First-principles data

Calculations on gaseous W(OSi(OSiH3)3)Cl4 with ωB97M-V//ωB97X-D3(BJ) yield a multiplicity of the most stable spin state of 2. Calculations on gaseous Ti(OH)⁻ (anion of: hydroxotitanium) with ωB97M-V//ωB97X-D3(BJ) yield a ground state multiplicity M of 3.